With r2SCAN, we obtain for AgRhSe2 (R-3m) a bulk over shear modulus of 4.28, a longitudinal sound speed of 3.93 km/s, a transverse sound speed of 1.66 km/s, a mean sound speed of 1.88 km/s, a Debye temperature of 198 K and a minimum lattice thermal conductivity of 0.51 W/(m K).
With r2SCAN shifted to the HSE06 gap, we obtain for RbSr(BH4)3 (Pna21) a refractive index at long wavelengths of 1.58, an electronic permittivity of 2.49, a refractive index at 589 nm of 1.59, a birefringence at long wavelengths of 0.002, a birefringence at 589 nm of 0.002 and a Abbe number of 48.
Calculations on Ba3ZnTe2O9 (P-3m1) with r2SCAN yield an absorption of a small sphere in water (400 to 700 nm) of 5.9 μm²/μm³ and an absorption of a small sphere in water (700 to 1350 nm) of 18 μm²/μm³.
Calculations on LaAg8Te6 (R-3) with r2SCAN+rVV10 yield an elastic constant (C15) of -1.2 GPa.
Calculations on ZrCu3Al2 (P6/mmm) with r2SCAN yield a shear modulus of 82.9 GPa, a Young's modulus of 206 GPa, a Poisson ratio of 0.24, a density of 6.34 g/cm³, a hydrostatic bulk modulus of 134 GPa and a universal anisotropy index of 0.06.
Calculations on Sr2LaRh4Sn3 (P-4m2) with r2SCAN yield an electrons per atom (filled shells, Sn 5s) of 1.4, a band centre from the Fermi level (filled shells, Sn 5s) of -7.81 eV, an electrons per atom (filled shells, Sn 5p) of 2.9 and a band centre from the Fermi level (filled shells, Sn 5p) of -2.85 eV.
With r2SCAN, we obtain for Sr3Rh3As2 (Pnma) an electrons per atom (filled shells, Rh 4d) of 8.7, a band centre from the Fermi level (filled shells, Rh 4d) of -2.18 eV, an electrons per atom (filled shells, As 4s) of 1.6, a band centre from the Fermi level (filled shells, As 4s) of -11.66 eV, an electrons per atom (filled shells, As 4p) of 3.9 and a band centre from the Fermi level (filled shells, As 4p) of -3.86 eV.
Calculations on K6Te2Se (Immm) with r2SCAN+rVV10 yield a mean Bader basin volume (K) of 25.3 Å³, a mean Bader basin volume (Te) of 70.4 Å³ and a mean Bader basin volume (Se) of 57.4 Å³.